Computed values

compound & space group & case & theory & mean distance to the nearest neighbour [Å] & distance between the film's outermost nuclei [Å] & shortest distance between two atoms [Å] \\
\hline
Ni3Sn & P63/mmc, no. 194 & (0001)-oriented surface, 8.5 Å slab & DFT (PBE) & 2.547 & 6.759 & 2.515 \\
Cs2TiPCl & P-6m2, no. 187 & (11-20)-oriented surface, 8.5 Å slab & DFT (PBEsol) & 2.979 & 7.695 & 2.357 \\
SnHfS3 & Pnma, no. 62 & (010)-oriented surface, 3.7 Å slab & DFT (PBEsol) & 2.414 & 2.925 & 2.357 \\
RuVO4 & Cmmm, no. 65 & (100)-oriented surface, 6.5 Å slab & DFT (PBEsol) & 1.853 & 5.822 & 1.773 \\